DFT results

Na2H6N4C4O5F in #8, small pair separation by PBEsol → shortest F–F distance 2.693 Å
Hf3Zr9Mo3C13F2 in #1, small pair separation by r2SCAN → shortest F–F distance 3.278 Å